DFT results

rock-salt ScAs in Fm-3m by HSE06 -> density 4.87 g/cm³, energy above competing phases -411 meV/atom